First-principles data

1. Hf(NH<sub>3</sub>)Cl* → HfCl* + NH<sub>3</sub>* on Hf/N-terminated HfN(100): harmonic transition-state theory on RPBE//rev-vdW-DF2 (remark: the saddle is mainly another motion than the bond's breaking) log10 k<sub>fwd</sub> (s⁻¹) at 200 °C 7.5, log10 k<sub>fwd</sub> (s⁻¹) at 300 °C 8.4, log10 k<sub>fwd</sub> (s⁻¹) at 400 °C 9.0, log10 k<sub>b</sub> (s⁻¹ per site, unit coverages) at 300 °C 11.1
2. non-crystalline Hf<sub>2</sub>Si<sub>2</sub>O<sub>5</sub>N<sub>2</sub>, reaction Hf-O + NH3 → Hf-NH2 + H-O of one molecule with one Hf-O bond, one typical scissile bond (2.03 Å), attack at Hf bearing 5 O and 1 N, leaving-group O attached to 1 Si and 2 Hf at 84° and 131° to the scissile bond: transition-state theory on r2SCAN+rVV10 (remark: not checked against measurements; a learned potential made the glass; other bonds change too; the search is unsure in glasses with a metal; the attacked bond doesn't fully break; no tunnelling or back reaction) common logarithm of the rate per bond in s⁻¹ at sorption equilibrium with 1 bar of gas at 400 °C -9.9, common logarithm of the rate per bond in s⁻¹ at sorption equilibrium with 1 bar of gas at 900 °C -3.6
3. boron outdiffusion at the rhodium (110) surface, 1.6 B/nm², most stable site at 2.15–4.3 Å depth → most stable site at depth ≤ 2.15 Å: RPBE + harmonic transition-state theory on rescaled rev-vdW-DF2 geometries and vibrations (remark: not checked against measurements) log10 of the rate coefficient in 1/s at 200 °C -5.4, log10 of the rate coefficient in 1/s at 300 °C -2.2, log10 of the rate coefficient in 1/s at 400 °C 0.1
4. monoclinic (P21/c) Hf0.5Zr0.5O2 with Ge on 6.25% of the cation sites and Ce on 6.25% of the cation sites, stress-free, one quasi-random Hf14Zr14Ge2Ce2O64 cell: r2SCAN+rVV10 (remark: not checked against measurements) tr(ε<sub>∞</sub>)/3 4.81
5. alpha-gallium(III) nitride, defect pair of Ga-site Mn and Ga-site B, charge +2, Cs symmetry, local vibrational mode: the 5th highest of 8 found about its light atoms, mostly of atoms other than the defect's B, in a phonon gap: r²SCAN proportion of the vibrational mode's kinetic energy carried by an N neighbour 1.53 Å away from the B of the defect (greater share of 2 such neighbours) 0.45, kinetic energy distribution (KED) fraction for the more weakly contributing of 2 N atoms located 1.53 Å from the defect B 0.22, squared amplitude of the normalized mass-weighted eigenvector on a N atom close to the defect 0.05
6. the product complex of the gas-phase protolysis Pt(CH2CHCH2)2 + CH3SH → Pt(CH2CHCH2)(CH3S) + CH3CHCH2, singlet: r2SCAN-D4//ωB97X-D3(BJ) (remark: not checked against measurements) relative enthalpy at 298 K (vs. separated reactants) -103.9 kJ mol⁻¹
7. WC (P-6m2), Cd on C's site: r²SCAN (remark: not checked against measurements) Cd impurity formation energy, referenced to bulk Cd and diamond 11.38 eV
8. OH adsorbed on the ZrAl<sub>3</sub>(110) surface, D0₂₃ structure, Al-terminated: rev-vdW-DF2 net charge of the adsorbed species by Bader analysis -0.94 e, ΔΦ (after minus before adsorption) at one adsorbate per 1.47 nm² -0.20 eV, harmonic ν<sub>max</sub> of the adsorbate 3602 cm^-1
9. aqueous cleavage of the Ge-Ge bond of GeH3-GeH3 (a cluster model of germanium) by water (helped by NH3), adduct-free direct pathway, 1 M etchant, 3 added explicit waters: PBE0-D3(BJ)/SMD//B3LYP-D4 (remark: this method missed its lab check; the change with temperature is unreliable; ωB97M-V's barriers for Ge and SiGe are far above those from measured etch rates) log10(k<sub>Eyring</sub>/s⁻¹) per bond at 80 °C with 1 mol/L etchant -7.5
10. otherwise H-covered Ge(110), reaction Cl* + H* → HCl(g) (recombinative desorption) at two top atoms that face each other across a trough (Ge-Cl and Sn-H), 1.36 nm² cell: HSE06-D3(BJ)//r2SCAN+rVV10 with a ωB97M-V cluster correction (remark: r2SCAN+rVV10 missed its lab check on barriers; no saddle was found) activation barrier 2.53 eV
11. otherwise clean Al0.25Ga0.75N(10-10), reaction NH3(g) + CH3* → NH2* + CH4(g) (exchange with a surface group; the molecule's H atom bonds to the surface group's C atom, and the rest of the molecule stays on the surface) at a surface Ga atom, a neighbouring N bears H, 1.29 nm² cell: r2SCAN+rVV10 (remark: not checked against measurements; a higher saddle may lie on the way; one random arrangement of the alloy; the barrier may be largely the molecule's release from another site; the saddle covers only a later part of the step; the saddle covers only part of the step) barrier for the back reaction of the adsorbed products 0.54 eV
12. monoclinic gallia, defect pair of O-site F and Ga-site Be, lowest-energy configuration for each charge state: DD-r2SCAN (remark: the supercell may bias an open shell's anisotropy; not checked against measurements) lowest eigenvalue of the elastic dipole tensor in charge state +1, with the Fermi level at the VBM (positive for lattice expansion) -8.0 eV, intermediate principal component of the defect elastic dipole in charge state +1, Fermi energy at the valence-band maximum, positive for a defect that expands the host -5.8 eV, largest elastic dipole eigenvalue at charge +1, Fermi energy at the valence-band maximum (positive if the lattice expands) -3.2 eV
13. Al–N bond cleavage in AlF<sub>2</sub>(H<sub>2</sub>O)-NHAl(OH)<sub>2</sub>(H<sub>2</sub>O) (a cluster model of AlN) by HF<sub>2</sub>⁻ in aqueous solution, plus 3 explicit H2O, etchant conc. 1 M, route beginning with attachment of the incoming group to the metal: ωB97M-V/SMD//B3LYP-D4 (remark: this method missed its lab check; includes the metal's uptake of water; the metal may hold too few waters; forms with a further bridge, which can be much lower, were left out) electronic energy change on forming the reactant complex from the isolated reactants -102.6 kJ mol⁻¹, electronic energy of TS1 (Al–F bond formation) relative to the isolated reactants -86.7 kJ mol⁻¹, electronic energy of intermediate I1 (bond retained, non-aqua ligand newly attached to the metal) measured from the separated-reactant limit -115.6 kJ mol⁻¹, electronic energy at the second saddle point (forming Al···F bond) with the separated reactants taken as zero -99.6 kJ mol⁻¹, electronic energy of the second reaction intermediate referenced to the free reactants (before bond cleavage, metal bearing a new non-water ligand) -151.7 kJ mol⁻¹, electronic energy of the third transition state (Al–N bond breaking) with respect to the separated reactants -107.0 kJ mol⁻¹
14. amorphous In-Ga-Zn oxide (In:Ga:Zn = 1:2:1), O atom (bonded to 1 In and 3 Zn at 1.92 to 2.18 Å), defect-free, quenched sample 7: HSE06 on r2SCAN geometries (remark: such values missed their lab check; a learned potential made the glass) oxygen-17 quadrupolar coupling C_Q -2.57 MHz
15. monoclinic zirconium oxide (No. 14), Zr-site Rh, charge 0, spin 1/2, about C1 symmetry, nucleus: O with 1 Rh at 1.96 Å and 2 Zr at 2.07 to 2.10 Å, 1.96 Å from the atom with the most spin: PBEsol on HSE06 geometries isotropic ¹⁷O hyperfine constant A<sub>iso</sub> -0.63 MHz, anisotropic ¹⁷O hyperfine coupling constant b (A∥ = a + 2b) 0.89 MHz, e²qQ/h for ¹⁷O -6.05 MHz, Voronoi spin population of the atom -0.010 electrons
16. bare (0001)-oriented cobalt surface, C atom (bonded to N and 2 C, and to Co of the surface) of intact adsorbed benzotriazole, coverage = 1.19/nm2: PBEsol ΔSCF on r2SCAN+rVV10 geometries (remark: its lab check passed, but had no case like this) binding energy of the C 1s photoemission line (zero at the Fermi level, calibrated using one measured line) 285.50 eV
17. gaseous LaMe2(OH), name: hydroxodimethyllanthanum: binary-encounter-Bethe (BEB) theory on G0W0 levels//ωB97X-D3(BJ) (remark: not checked against measurements) k<sub>ion</sub> (Maxwellian electrons, k<sub>BT</sub> = 2 eV) 1e-15 m³/s, k<sub>ion</sub> (Maxwellian electrons, k<sub>BT</sub> = 3 eV) 6.2e-15 m³/s, k<sub>ion</sub> (Maxwellian electrons, k<sub>BT</sub> = 5 eV) 3.1e-14 m³/s, k<sub>ion</sub> (Maxwellian electrons, k<sub>BT</sub> = 10 eV) 1.3e-13 m³/s
18. the reaction Ti(NH3)CpCl* → Ti(HCl)(NH2)(Cp)* on N/Ti-terminated TiN(100): rev-vdW-DF2 (remark: this method puts whole depositions too far uphill) ΔE<sub>rxn</sub> (species adsorbed separately) 2.89 eV
19. gallium zinc oxide (amorphous, 2 Ga per 1 Zn), O atom (bonded to 2 Ga at 1.78 to 1.81 Å), non-defective cell, melt-quench realization 4: HSE06 on r2SCAN geometries (remark: such values missed their lab check; a learned potential made the glass) oxygen-17 quadrupolar coupling C_Q -4.91 MHz
20. hexagonal lanthanum(III) oxide (No. 164), defect pair of O-site N and La-site Al, lowest-energy configuration for each charge state: DD-r2SCAN (remark: not checked against measurements) lowest eigenvalue of the elastic dipole tensor in charge state -1, with the Fermi level at the VBM (positive for lattice expansion) -7.4 eV, intermediate principal component of the defect elastic dipole in charge state -1, Fermi energy at the valence-band maximum, positive for a defect that expands the host -7.1 eV, largest elastic dipole eigenvalue at charge -1, Fermi energy at the valence-band maximum (positive if the lattice expands) 1.4 eV
21. β-silicon nitride, defect pair of a Si-on-N antisite and Si-site Mg, charge 0, spin 1/2, on the N site with 3 Si at a mean 1.73 Å, about Cs symmetry, nucleus: N with 3 Si at 1.72 to 1.74 Å, 3.68 Å from the atom with the most spin, mean of 2 alike: DD-PBE0 on HSE06 geometries ¹⁴N isotropic hyperfine coupling constant 9.17 MHz, nitrogen-14 anisotropic hyperfine parameter (A∥ − a)/2 1.09 MHz, e²Qq/h (¹⁴N) -2.20 MHz, Voronoi spin population of the atom 0.020 electrons
22. indium zinc oxide (amorphous, 2 In per 1 Zn), Zn atom (bonded to 5 O at 1.89 to 2.27 Å), non-defective cell, melt-quench realization 6: HSE06 on r2SCAN geometries (remark: such values missed their lab check; a learned potential made the glass) ⁶⁷Zn quadrupolar coupling constant C_Q -29.1 MHz
23. amorphous In-Ga-Zn oxide (In:Ga:Zn = 1:1:4), Zn atom (with a share of the trapped electrons; neighbours O at 1.99, 1.99 and 2.10 Å; nearest metal In at 2.63 Å; 2.35 Å from the defect) at interstitial H (charge -1; as a hydroxyl; nearest metals Zn at 2.3 Å, Zn at 2.7 Å, Zn at 2.7 Å, Ga at 2.8 Å and In at 2.8 Å): r²SCAN (remark: not checked against measurements; a learned potential made the glass; metals trap two of the electrons, and in HSE06 such forms are almost never as stable as charge +1; includes a lasting rearrangement of the glass; without the cell's charged background, about 0.2 eV higher per unit of positive charge; with the core hole its sign may differ) initial-state Zn 1s core-level binding energy shift relative to the Zn average in the defect-free film 1.02 eV, defect-induced initial-state shift in the Zn 1s binding energy of the same atom 0.83 eV
24. w-aluminum nitride, defect pair of Al-site Ga and Al-site Ca, q = 0, S = 1/2, approximately C1 symmetry: DD-PBE0 on HSE06 geometries total spin-up minus spin-down population of the Al atoms 0.00 electrons, total spin-up minus spin-down population of the Ca atoms 0.05 electrons, total spin-up minus spin-down population of the Ga atoms -0.01 electrons, total spin-up minus spin-down population of the N atoms 0.96 electrons
25. reaction Ru(CH3)(Cp)* → Ru(CH3)* + (Cp)* on Ru(0001): harmonic transition-state theory on r2SCAN+rVV10//rev-vdW-DF2 (remark: the same calculation in rev-vdW-DF2 missed its lab check on barriers; an adsorbate's ring lies on the surface, and has nearly left its metal; DFT didn't follow the whole path) log10 k<sub>fwd</sub> (s⁻¹) at 200 °C 7.6, log10 k<sub>fwd</sub> (s⁻¹) at 300 °C 8.6, log10 k<sub>fwd</sub> (s⁻¹) at 400 °C 9.3
26. O vacancy near the o-HfO<sub>2</sub>(100)/a-SiO<sub>2</sub> interface, orthorhombic HfO<sub>2</sub>, 4.5 Å from interface 2, Hf CN = 3: HISS (remark: one site in one model; shallow levels aren't counted) equilibrium defect charge state for E<sub>F</sub> at the orthorhombic HfO<sub>2</sub> VBM 2 e, stable charge state (E<sub>F</sub> at CBM of orthorhombic HfO<sub>2</sub>) -2 e
27. perovskite cell of 8 SrTiO<sub>3</sub> units with 1 of its strontium atoms replaced by lead, stress-free, space group R3, pseudocubic axes a ≤ b ≤ c: LDA (remark: not checked against measurements; the cell is polar, so this may be a frozen ferroelectric's response; omits the quantum motion that keeps real SrTiO3 non-polar; includes local shifts around the defects) ionic contribution to the polarization based on formal charges 11.1 μC cm⁻²
28. cubic scandium mononitride (No. 225), (110)[1-10] shear loading, all other σ<sub>ij</sub> = 0: GGA-PBEsol (remark: past the first instability in r2SCAN) Cauchy shear stress τ under 7% shear deformation 10.6 GPa, Cauchy shear stress τ under 10.5% shear deformation 15.1 GPa, Cauchy shear stress τ under 14% shear deformation 18.6 GPa, Cauchy shear stress τ under 17.5% shear deformation 21.1 GPa, Cauchy shear stress τ under 21% shear deformation 22.8 GPa, Cauchy shear stress τ under 24.5% shear deformation 23.5 GPa
29. (Al, H)-codoped Pbcn Hf<sub>0.5</sub>Zr<sub>0.5</sub>O<sub>2</sub> with 6.25% of the cations replaced by Al and 3.12% of the anions by H, zero pressure, one Hf<sub>15</sub>Zr<sub>15</sub>Al<sub>2</sub>O<sub>62</sub>H<sub>2</sub> SQS: r²SCAN (remark: not checked against measurements) shortest axis of the pseudocubic unit cell 4.931 angstrom, intermediate-length cell edge in the pseudocubic setting 5.192 angstrom, longest pseudocubic lattice parameter 5.690 angstrom
30. aqueous-phase rupture of the Si–O linkage in Si(OH)<sub>3</sub>-OGe(OH)<sub>3</sub>, a cluster mimicking the oxide on SiGe, by the H<sub>2</sub>F<sub>3</sub>⁻ anion, extra explicit waters: 3, etchant: 1 M, mechanism: associative: LC-ωPBE-D3(BJ)/SMD//B3LYP-D4 (remark: this method missed its lab check) Gibbs energy change ΔG for forming the prereaction complex from the separated reactants at 25 °C 2.9 kJ mol⁻¹, Gibbs free energy of the first transition state (Si-F bond formation) relative to the separated reactants at 25 °C 46.1 kJ mol⁻¹, ΔG(INT1, adduct) at 25 °C relative to separated reactants 27.4 kJ mol⁻¹, second-intermediate free energy referenced to the free reactants (adduct, 25 °C) 23.7 kJ mol⁻¹, relative Gibbs energy of the post-reaction complex (25 °C, separated reactants as zero) -1.3 kJ mol⁻¹
31. amorphous InGaZnO_x (In/Ga/Zn molar ratio 1/4/1), Ga atom (bonded to 4 O; 3.21 Å from the defect) at an O vacancy (charge +2; the missing O was bonded to 1 Ga and 2 Zn; nearest metals Ga at 2.2 Å, Zn at 2.4 Å, Zn at 2.6 Å, Ga at 3.2 Å and Ga at 3.5 Å): LAK on r2SCAN geometries (remark: such values missed their lab check; a learned potential made the glass; includes a lasting rearrangement of the glass) ⁷¹Ga quadrupole coupling C_Q (eQV_zz/h) -15.0 MHz
32. the reaction ZrF4(g) + 4 SiH2Cl2(g) → ZrSi2(s) + 2 SiF2(g) + 8 HCl(g): optB88-vdW//rev-vdW-DF2 (remark: this method missed its lab check, putting depositions too far uphill) ΔE<sub>elec</sub> of reaction 8.77 eV, Gibbs reaction energy at 200 °C, all gases at 1 bar each 5.54 eV, Gibbs reaction energy at 300 °C, all gases at 1 bar each 4.91 eV, Gibbs reaction energy at 400 °C, all gases at 1 bar each 4.28 eV